Computed values

At the HSE06 level, the neutral In vacancy (VIn) (site 2 of 4) in In<sub>4</sub>Al<sub>3</sub>AsSb<sub>6</sub> (space group Cm, no. 8) (periodic cell with 42 atoms) shows a theoretical widest DOS gap near the Fermi level E<sub>F</sub> of 0.564 eV and a theoretical HOMO-LUMO energy gap ΔE<sub>HL</sub> of 0.000 eV.

At the PBEsol level, the (11-20) surface of Ga2Al3P5 (space group R3m) (5.8 Å film) shows a γ<sub>surf</sub> of 1.00 J/m^2.

According to r2SCAN+D3(BJ), the (100) surface of RbNa2TaSe4 (space group I-42m) (15.1 Å film) has an electron affinity of 3.82 eV.

At the PET-OMAD-S (machine-learned potential) level, a neutral Rh-on-Pt antisite (RhPt) in ScRhPtZn (space group F-43m, no. 216) (pure-element reservoirs, 32-atom supercell) shows an E<sub>form</sub> of 0.30 eV.

According to HSE12s, neutral interstitial N (N<sub>i</sub>) in LaRuPd<sub>2</sub>Al<sub>4</sub> (space group R-3m, no. 166) (periodic cell with 32 atoms) has a DOS within ~0.4 eV of E<sub>F</sub> of 0.294 states/eV per atom.

According to r²SCAN, substitutional Nb on the Si site (NbSi) in wurtz-stannite Cu<sub>2</sub>HgSiSe<sub>4</sub> (substituted fraction x = 1/4) has an a of 8.105 angstrom, a lattice constant b of 6.831 angstrom, a cell parameter along the c axis of 6.626 angstrom, a mean dopant–neighbour distance over the 4 closest atoms of 2.461 angstrom and a lattice volume change on a per-atom basis of 1.767 %.

According to LDA, an atomically thin sheet of Mo<sub>5</sub>Se<sub>8</sub>Te<sub>2</sub> has an electron affinity of 3.99 eV.

At the r²SCAN level, Zn2PCl (space group I-42d) shows a theoretical bandgap of 2.41 eV.

At the SOGGA level, neutral interstitial N (N<sub>i</sub>) in Ba<sub>6</sub>RhSb<sub>2</sub> (space group P31m, no. 157) (periodic cell with 27 atoms) shows a DOS within ~0.4 eV of E<sub>F</sub> of 0.764 states/eV per atom.

According to PBEsol, Cd<sub>2</sub>ZrO<sub>4</sub> (space group P4<sub>3</sub>22, no. 95) has a CBM effective mass of 0.33 mₑ.

At the SG4 level, Zn<sub>2</sub>Cd<sub>4</sub>S<sub>5</sub>Se (space group P1, no. 1) shows a CBM effective mass of 0.12 mₑ.

At the r²SCAN level, the neutral Te vacancy (VTe) (4-fold site) in RhAgTe<sub>4</sub> (space group P2/m, no. 10) (periodic cell with 24 atoms) shows a mean radial shift ⟨Δr⟩ of the defect's first neighbours (negative if inward) of -0.080 angstrom and a largest host-atom relaxation distance of 0.512 angstrom.

According to PET-MAD-S 1.6 (machine-learned potential), In substituting for Cd (site 2 of 3) in Cd3ZnSe2Te2 (space group Pm) (1 in 12) has a substitutional energy of 0.53 eV.

At the r²SCAN level, Nb<sub>4</sub>Co<sub>3</sub>Rh (space group Fmm2, no. 42) shows an average volume per atom of 14.4 Å³ per atom.

According to HSE12s, the neutral Bi vacancy (VBi) (site 1 of 2) in Sc<sub>4</sub>AsBi<sub>3</sub> (space group Cmmm, no. 65) (periodic cell with 32 atoms) has a DOS within ~0.4 eV of E<sub>F</sub> of 0.324 states/eV per atom.

At the r²SCAN level, a neutral As-on-Al antisite (AsAl) (site 3 of 6) in InAl<sub>6</sub>P<sub>4</sub>As<sub>3</sub> (space group R3m, no. 160) (pure-element reservoirs, 42-atom supercell) shows an E<sub>form</sub> of 2.86 eV.